methylated amorphous SiO2 with 2.8 Si-CH3/nm² and 1.4 OH/nm² (model of SiOCH), reaction O-H* + Ru(PhEt)(Et-chd) → O-Ru(PhEt)(Et-chd·H)* (Ru(PhEt)(Et-chd) = (1-ethyl-1,4-cyclohexadiene)(ethylbenzene)ruthenium), supercell area of 1.45 nm² | rev-vdW-DF2//r2SCAN+rVV10 (remark: r2SCAN+rVV10 missed its lab check on barriers; a lower path may exist; one patch of a glass that a learned potential made; the slab may have a lower form) | ETS − EIS, with the adsorbed state as initial state (IS) 1.30 eV | ΔETS (vs. separated reactants) 0.51 eV